GaCo2Dy [#51]
functional: DFT-r2SCAN
heat of formation: -0.36 eV per atom

Lu2CaO4 [#91]
functional: DFT-r2SCAN
heat of formation: -3.60 eV per atom

Mg2GeSiN4 [Pc]
functional: r²SCAN+rVV10
mass density: 3.84 g cm⁻³
formation energy with respect to competing phases: 3 meV/atom
atomisation energy per atom: 5.07 eV per atom

VAl23Te14S22(110) slab [#1]
functional: r²SCAN+rVV10
remark: perhaps lowered by a distortion
surface formation energy: 0.66 J/m^2

WTaHf3Si3N(10-10) slab [#182]
functional: DFT-r2SCAN
surface formation energy: 2.25 J/m^2

MgPtMoO6 [P-421m]
functional: DFT-r2SCAN
magnetic moment per atom: 0.00 μ_B/atom

high-temperature barium metasilicate
functional: r²SCAN+rVV10
modulus of elasticity in shear: 32 GPa
modulus of elasticity in tension: 82 GPa

AlGaNi2 [#123]
functional: RPBE
RPBE-calculated hydrogen adsorption energy ΔE_H*: -0.22 eV
RPBE Ead(CH3): 1.14 eV
energy of adsorption of H minus that of CH3 using the Hammer–Hansen–Nørskov revised PBE (RPBE) functional: -1.36 eV

Au6Mo2Ti2N3 [#166]
functional: DFT-r2SCAN
modulus of elasticity in shear: 60 GPa
modulus of elasticity in tension: 164 GPa

BiCuCs2 [#63]
functional: DFT-r2SCAN
magnetic moment per atom: 0.00 μ_B/atom

PtNi3Mg2 [#194]
functional: DFT-r2SCAN
average volume per atom: 13.8 Å3/atom

BaCuScTe3 [Cmcm]
functional: DFT-HSE06
calculated minimum direct band gap: 1.28 eV
calculated Eg^SOC: 0.65 eV

Fe5MnSi4(021) slab [#63]
functional: DFT-r2SCAN
surface formation energy: 1.74 J/m^2

Ti15Zn17N32(110) slab [#1]
functional: DFT-r2SCAN
surface formation energy: 1.33 J/m^2

AgCuZnSiS4 [I-4]
functional: HSEsol
calculated minimum direct band gap: 2.38 eV
calculated Eg^SOC: 2.37 eV
mass density: 4.31 g cm⁻³
formation energy with respect to competing phases: 31 meV/atom

ReTa2Ge [#129]
functional: DFT-r2SCAN
heat of formation: -0.27 eV per atom

Ta2Hf2Y3LaN10 [#6]
functional: TASK
calculated direct–fundamental bandgap difference (TASK): 0.22 eV

Sc8BaC4 [#11]
functional: DFT-r2SCAN
average volume per atom: 22.2 Å3/atom

InBiRb2S4 [#13]
functional: r²SCAN+rVV10
calculated electronic band gap: 2.24 eV

lithium metavanadate [#60]
functional: r²SCAN+U
mass density: 2.98 g cm⁻³
formation energy with respect to competing phases: 6 meV/atom
observed: LiVO3 (monoclinic, C2/c): density = 3.0005 g/cm³

V2Al3Pr3O12 [#230]
functional: DFT-r2SCAN
remark: 4f moments left out; the magnetic order is undecided
maximum on-site magnetic moment: 1.55 μ_B
magnetization: 0.19 T
FM stabilisation energy against the most favourable competing order: 1 meV per magnetic atom

TKP [#198]
functional: DFT-r2SCAN
heat of formation: -2.37 eV per atom
observed: K3PO4 (Pnma): formation enthalpy = -1950.2 kJ/mol (298.15 K)

Sr7O(AsO4)4 [R-3m], (11-20) surface
functional: DFT-r2SCAN
surface formation energy: 0.66 J/m^2

HgMg4S5 [#87]
functional: r²SCAN+rVV10
compression modulus: 81 GPa

BiAc3Se3 [#161], neutral point defect Vac_Se, selenium-rich environment
functional: DFT-r2SCAN
energy of formation: 4.57 eV

IrSr2LiO6 [#87]
functional: DFT-r2SCAN
FM stabilisation energy against the most favourable competing order: 5 meV per magnetic atom

W6ThLa3O24 [#1], non-spin-polarized
functional: DFT-HSE06
average volume per atom: 15.1 Å3/atom

β-Sr2SiO4 [P21/c], face: (1 0 0)
functional: a search for surface states (r²SCAN)
calculated total in-gap energy width of surface states: 1.35 eV
calculated extent of occupied surface states into the band gap: 0.19 eV
calculated intrusion of empty surface bands into the bulk gap: 1.16 eV

LiNa14(123) slab [#87]
functional: DFT-r2SCAN
electron work function: 2.94 eV

Pd3Hf25Ge12 [#162]
functional: DFT-r2SCAN
modulus of elasticity in shear: 69 GPa
modulus of elasticity in tension: 178 GPa

Mo15As11(10-1) slab [#8]
functional: DFT-r2SCAN
surface formation energy: 1.12 J/m^2

Mo3Rh2O12 [#148]
functional: r²SCAN+U
heat of formation: -1.62 eV per atom